Crystal  Space group  Case  observed  Functional  Remark  Result
MgHfZrPd(110) surface  #99  13.8 Å thick film  -  HISS  -  density of states within about 0.2 eV of the Fermi level 0.602 states/eV per atom
Rb2CrCl4  #139  -  ordered moment 3.8 μB (K2NiF4 type, for Cr, 4.3 K, neutron scattering)  r²SCAN+rVV10  -  density of states within about 0.2 eV of the Fermi level 0.115 states/eV per atom; spin polarisation near the Fermi level 100 %; largest spin moment on one atom 3.646 μB
AgCuIn2Bi2(110) surface  #22  7.2 Å thick film  -  r²SCAN+SOC  doubtful  density of states within about 0.2 eV of the Fermi level 0.401 states/eV per atom
La2NiGa6  Fm-3m  (111) surface, 20.4 Å film  -  r²SCAN+rVV10  -  density of states within about 0.2 eV of the Fermi level 0.377 states/eV per atom